First-principles data

amorphous InGaZnO4 (a-InGaZnO4), Zn atom (bonded to 5 O; 3.61 Å from the defect) at interstitial H (charge -1; as H on metal; nearest metals Zn at 1.7 Å, In at 1.9 Å, Zn at 2.4 Å, In at 3.1 Å and Ga at 3.5 Å); LAK on r²SCAN geometries (remark: such values missed their lab check; a learned potential made the glass; usually not the lowest form at this charge); C_Q(⁶⁷Zn) -17.1 MHz